Calculated properties

compound & system & functional & remark & surface excess energy per unit area relative to the parent crystal, averaged over both sides [J m-2] & relative energy ΔE referenced to monoclinic P21/c bulk [meV per cation] & surface charge-pair formation energy E$_f$ with respect to the clean film (per pair, negative when favoured) [eV] \\
\hline
freestanding (101)-oriented HfO$_2$ thin film 8 cation layers thick, cut from the ferroelectric orthorhombic Pca2_1 phase & polar axis c, with 1 × (O²⁻ added on the positive face and O²⁻ taken off on the negative face) per 36 Å² cell & LDA on r2SCAN+rVV10 geometries & not checked against measurements; includes the effect of the field from its faces' net charge & 2.100 & 645.0 & -0.480 \\